Simulation summary

LaAsO4 [I41/a], P substituting for As, 1 in 10
functional: r²SCAN+SOC
remark: doubtful: it includes the strain energy of another functional's geometry
substitution energy E_sub: -3.71 eV

Ti2RhSi2 [P4/mbm], As substituting for Si, 1 in 12
functional: DFT-PBEsol
substitution energy E_sub: 0.37 eV

Sn5TeSe5 [P-1], sulfur replacing selenium (site 1 of 3), 1 in 15
functional: DFT (LDA)
substitution energy E_sub: -0.10 eV

copper germanium sulfide [Imm2], indium replacing germanium, 1 in 5
functional: DFT-PBEsol
substitution energy E_sub: -0.50 eV